DFT results

We ran ωB97M-V//r2SCAN+rVV10 on H₂Se adsorbed on α-quartz SiO₂(0001) with 9.7 × 10¹⁴ geminal silanols per cm² (adsorbed without dissociation, 0.70/nm²) (remark: the same calculation in r2SCAN+rVV10 missed its lab check) and found that its Ead (negative values indicate attraction to the surface) is -0.27 eV.